GGA-PBE gives ErLaPAs (space group R3m) (uniaxial strain ε = +0.5% along [0001]) an average strain perpendicular to the loading direction of -0.152 %. GGA-PBE predicts that Al<sub>2</sub>Ga<sub>2</sub>N<sub>3</sub>As (space group P3m1) (uniaxial strain ε = +2% along [11-20]) has an average strain perpendicular to the loading direction of -0.442 %. GGA-PBEsol predicts that FeCrB<sub>4</sub> (space group P-6m2) (uniaxial strain ε = -2% along [1-100]) has an average strain perpendicular to the loading direction of 0.574 %. GGA-PBEsol gives hexagonal La<sub>2</sub>O<sub>2</sub>S (uniaxial strain ε = +2.4% along [0001]) an average strain perpendicular to the loading direction of -0.653 %. r2SCAN+D3(BJ) predicts that SnGeSSe<sub>3</sub> (space group P3m1) (uniaxial strain ε = +2% along [1-100]) has an average strain perpendicular to the loading direction of -0.578 %. GGA-PBEsol predicts that AlN (space group P6<sub>3</sub>/mmc) (uniaxial strain ε = +0.75% along [11-20]) has an average strain perpendicular to the loading direction of -0.088 %. GGA-PBEsol predicts that CoMnLa<sub>2</sub>Si<sub>2</sub> (space group P-4m2) (uniaxial strain ε = +2.4% along [110]) (remark: doubtful) has an average strain perpendicular to the loading direction of -0.623 %. GGA-PBE predicts that RbLuSe2 (space group R-3m) (-3% uniaxial strain along [0001]) has an average strain perpendicular to the loading direction of 0.730 %. GGA-PBEsol predicts that In2NP (space group P3m1) (-0.8% uniaxial strain along [1-100]) has an average strain perpendicular to the loading direction of 0.261 %. GGA-PBEsol predicts that Ba<sub>2</sub>F<sub>2</sub>ClI (space group P4mm) (uniaxial strain ε = +1% along [110]) has an average strain perpendicular to the loading direction of -0.350 %. r2SCAN+rVV10 predicts that SiC (space group P-6m2) (uniaxial strain ε = +1% along [1-100]) has an average strain perpendicular to the loading direction of -0.193 %. GGA-PBE gives ilmenite TiNiO<sub>3</sub> (uniaxial strain ε = -1.2% along [1-100]) an average strain perpendicular to the loading direction of 0.404 %.